We ran r²SCAN on carbon dioxide (space group Pbcn) (remark: doubtful: it includes the strain energy of another functional's geometry) and found that its energy relative to the P42/mnm structure is 4.39 meV/atom. When carbon diselenide (space group Pa-3) is calculated with optB88-vdW, the energy relative to the P42/mnm structure is -13.33 meV/atom.